Task: estimate the rev-vdW-DF2 result for CuAlTe2 (Amm2).
Answer: density of electronic states g(E) within roughly 0.2 eV on either side of the Fermi level 0.245 states/eV per atom and Fermi-surface average of vF 8.732 10⁵ m/s

Q: What does optB88-vdW give for PtZnSeTe (P4/mmm)?
A: The density of electronic states g(E) within roughly 0.2 eV on either side of the Fermi level is 0.354 states/eV per atom and the Fermi-surface average of vF is 9.502 10⁵ m/s.

Q: What does WC give for MnVAsBi (P3m1) (on the lattice of MnVAsSb)?
A: The density of electronic states g(E) within roughly 0.2 eV on either side of the Fermi level is 0.687 states/eV per atom, the Fermi-surface average of vF is 2.283 10⁵ m/s, the DOS spin polarization near EF is 4.50 % and the maximum atom-resolved spin moment is 2.541 μ_B.

Task: estimate the DFT (r2SCAN) result for SrCoCO2 (P4/mmm).
Answer: density of electronic states g(E) within roughly 0.2 eV on either side of the Fermi level 0.470 states/eV per atom, DOS spin polarization near EF -30.16 % and maximum atom-resolved spin moment 1.121 μ_B

Q: What does WC give for Ag2CoSn (P4/nmm) (+1.2% shear strain between [001] and [110])?
A: The density of electronic states g(E) within roughly 0.2 eV on either side of the Fermi level is 0.461 states/eV per atom.

Task: estimate the optB88-vdW result for HfNiSi2 (Pmma) (at 6 GPa).
Answer: density of electronic states g(E) within roughly 0.2 eV on either side of the Fermi level 0.449 states/eV per atom

Q: What does DFT-LDA give for Ge8SiC (Imm2)?
A: The density of electronic states g(E) within roughly 0.2 eV on either side of the Fermi level is 0.102 states/eV per atom.

Task: estimate the DFT (PBE) result for Bi2RuFeO6 (R3) (-1.6% biaxial strain in the (0001) plane).
Answer: density of electronic states g(E) within roughly 0.2 eV on either side of the Fermi level 0.709 states/eV per atom, DOS spin polarization near EF 32.49 %, maximum atom-resolved spin moment 3.676 μ_B, total energy per atom referenced to zero strain 4.526 meV/atom and ⟨σ∥⟩ (tension positive) -3.463 GPa